{"compound": "Si3H8 adsorbed on the Si/Ti-terminated Ti5Si3(0001) surface", "method": "optB88-vdW//rev-vdW-DF2", "remark": "the same calculation in rev-vdW-DF2 missed its lab check; the program warned about an electronic state", "surface binding energy of the adsorbate, Eb (negative if bound) [eV]": -2.53, "formation energy w.r.t. SiH4(g) + H2(g) [eV]": -2.33}
{"compound": "a-InGaZnO (In:Ga:Zn = 4:2:3)", "system": "Ga atom (with a share of the trapped electrons; neighbours O at 1.85, 1.90 and 1.95 Å; nearest metal In at 2.61 Å; 2.29 Å from the defect) at interstitial H (charge -1; as a hydroxyl; nearest metals Zn at 2.3 Å, Ga at 2.3 Å, Zn at 2.6 Å, Zn at 2.7 Å and In at 2.7 Å)", "method": "HSE06 on r2SCAN geometries", "remark": "such values missed their lab check; a learned potential made the glass; metals trap two of the electrons, and in HSE06 such forms are almost never as stable as charge +1; the sign means little, as η is near 1", "⁷¹Ga quadrupole coupling constant (C_Q) [MHz]": -20.3, "asymmetry ηQ of the quadrupole coupling tensor": 0.92}
{"compound": "reaction ring-C6* → chain-C6* on Si-terminated tetragonal WSi2(112)", "system": "chain-C6: a chain of bare carbon atoms, ring-C6: a ring of bare carbon atoms", "method": "harmonic transition-state theory on RPBE//rev-vdW-DF2", "remark": "the surface itself rearranges; a pose that displaces a surface atom is lower", "log10 of the forward rate constant in s⁻¹ at 200 °C": 1.8, "log10 of the forward rate constant in s⁻¹ at 300 °C": 3.8, "log10 of the forward rate constant in s⁻¹ at 400 °C": 5.3}
{"compound": "gaseous Hf(CH2Ph)Cl3", "system": "name: (benzyl)trichlorohafnium", "method": "binary-encounter-Bethe (BEB) theory on Hartree-Fock orbitals with an ωB97M-V threshold", "remark": "not checked against measurements; Hartree-Fock's electronic state may differ from DFT's", "total ionization cross section at an incident electron energy of 10 eV [Å²]": 0.281, "total ionization cross section at an incident electron energy of 12 eV [Å²]": 0.983, "total ionization cross section at an incident electron energy of 15 eV [Å²]": 3.65, "total ionization cross section at an incident electron energy of 20 eV [Å²]": 9.77, "total ionization cross section at an incident electron energy of 30 eV [Å²]": 18.3, "total ionization cross section at an incident electron energy of 50 eV [Å²]": 25.5}